We ran vdW-DF-cx on the (001) facet of SnAuPd3 [C2/c, No. 15] (4.6 Å thick) (remark: doubtful: it includes the strain energy of another functional's geometry) and found that its surface energy per unit area is 1.45 J m-2.
When titanium-site palladium (Pd_Ti) in ordered Hf0.5Ti0.5O2 [Pnc2, No. 30] (1 of 4 replaced) is calculated with SCAN+rVV10 (remark: doubtful: it includes the strain energy of another functional's geometry), the energy of substitution is 8.92 eV.
We ran DFT (PBEsol) on In substituting for Al (site 1 of 3) in Ca2MgAu3Al4 [C222] (1 in 12) (remark: doubtful: it relaxed to a cell whose proportions differ from the given one's by over 8%) and found that its energy of substitution is 0.50 eV.
When the (010) facet of Ga2Si2O7 [P2_1/c, No. 14] (4.7 Å thick) is calculated with DFT (r2SCAN), the calculated Eg (direct) is 3.183 eV.
We ran HSE06+BSE on YClBr2 [C2/m, No. 12] and found that its binding energy of the first direct exciton is 1.029 eV, its lowest dipole-allowed exciton energy is 4.330 eV and its n_BSE(589 nm) is 2.003.
We ran HSEsol+SOC on the (100) facet of Cu2LuSi2 [I4/mmm, No. 139] (3.9 Å thick) and found that its electron work function is 4.20 eV.
We ran HSEsol on Sb4As2TeS3 [Cm, No. 8] and found that its calculated band gap Eg is 0.51 eV.
When Au3Ag9Pd2Mg2 [Amm2, No. 38] is calculated with DFT (r2SCAN), the formation energy from the elements is -0.18 eV per atom.